Within GGA-PBEsol, Sb$_3$AlN$_3$As (Pm) (remark: without LO-TO splitting) is found to have a highest Γ-point phonon frequency of 727 cm⁻¹.
Fe$_2$CoIr$_6$ (P$\bar{3}$1m) was studied in PBEsol+SOC, where its D(E) averaged from about 0.2 eV below to about 0.2 eV above E$_F$ equals 1.041 states/eV per atom, its largest on-site spin moment equals 2.426 Bohr magnetons and its magnitude of the largest atomic orbital magnetic moment equals 0.093 Bohr magnetons.
Within PET-MAD-S 1.6 (machine-learned potential), InAl$_3$ (C2/m) is found to have a heat of formation of 0.14 eV/atom.
Within rVV10, Bi$_2$OSe$_2$ (C2/m) is found to have a heat of formation of -0.66 eV/atom.
Cs$_2$RbAsF$_6$ (Fm$\bar{3}$m) ([110] axis strained uniaxially by -0.8%) was studied in HSE06, where its theoretical lowest direct band-gap energy E$_{dir}$ equals 5.842 eV, its energy difference ΔE with respect to the unstrained lattice equals 0.097 meV atom⁻¹ and its stress along the uniaxial loading direction (positive for tension) equals -0.184 GPa.
SnGe$_4$ (R3m) ([0001] axis strained uniaxially by +0.8%) was studied in r²SCAN, where its length of lattice vector a equals 4.142 Å, its unit-cell parameter c equals 51.24 Å, its density equals 5.355 g/cc, its ⟨d$_{NN}$⟩ equals 2.513 Å, its shortest bond length from Sn to its first coordination sphere equals 2.588 Å and its longest Sn–neighbour distance in the first coordination sphere equals 2.668 Å.
Within r²SCAN, Ta$_2$Nb$_2$MoP$_5$ (P$\bar{6}$m2) is found to have a phonon-limited basal-plane resistivity at 300 K of 31.80 uOhm cm, a ρ$_{ph}$(300 K) along c of 32.08 uOhm cm, an e-ph coupling constant of 0.176 and an electronic MFP λ$_e$ (T = 300 K) of 12.31 nm.
MgHfIrAl (F$\bar{4}$3m) was studied in HSE03, where its theoretical lowest direct band-gap energy E$_{dir}$ equals 1.797 eV and its hole effective mass (harmonic mean over directions) equals 0.575 mₑ.